Simulation summary

r2SCAN+U run on triclinic Cu₂V₃WP₆O₂₄ (P1, triclinic) finished: magnetisation = 0.13 T, spin polarisation at Fermi level = 100 %
r2SCAN+rVV10 run on orthorhombic Sr₃SiAs₄ (Pnma, orthorhombic) finished: electron effective mass = 1.40 m_e
HSE run on rhombohedral CaK₃Cs₃Br₈ (R-3m, rhombohedral) finished: calculated least direct gap = 5.58 eV, calculated band gap with spin-orbit coupling = 5.41 eV, calculated least direct gap with spin-orbit coupling = 5.41 eV
r²SCAN run on cubic ZnRhMnCr (F-43m, cubic) finished: electrons per atom (filled shells, Cr 3d) = 5.0, band centre from the Fermi level (filled shells, Cr 3d) = -2.30 eV, electrons per atom (filled shells, Mn 3d) = 5.6, band centre from the Fermi level (filled shells, Mn 3d) = -2.92 eV, electrons per atom (filled shells, Rh 4d) = 8.6, band centre from the Fermi level (filled shells, Rh 4d) = -2.61 eV
HSE run on monoclinic C₆H₈ClNO (P2₁/c, monoclinic) finished: calculated least direct gap = 4.35 eV, calculated band gap with spin-orbit coupling = 4.34 eV
r²SCAN run on orthorhombic In₄Sr₃Ge₄ (Immm, orthorhombic) finished: unscreened plasma energy of free electrons = 3.48 eV, least unscreened plasma energy over polarisations = 2.67 eV, lowest plasmon = 11.84 eV, plasmonic quality −ε1/ε2 at 633 nm = 0.12, sunlight absorbed by an opaque piece = 39 %, daylight through a 10 nm film = 19 %
r²SCAN run on cubic BiAg₄Mg (F-43m, cubic) finished: plasma frequency = 5.56 eV, rms Fermi velocity = 7.96 ×10⁵ m/s, resistivity times mean free path = 13.7 ×10⁻¹⁶ Ω m²
r²SCAN run on hexagonal InPt₂Mg₄Ge (P-6m2, hexagonal) finished: interband ε2 (0.5 eV) = 18, interband ε2 (0.75 eV) = 19, interband ε2 (1 eV) = 29, interband ε2 (1.25 eV) = 18, interband ε2 (1.5 eV) = 19, interband ε2 (2 eV) = 19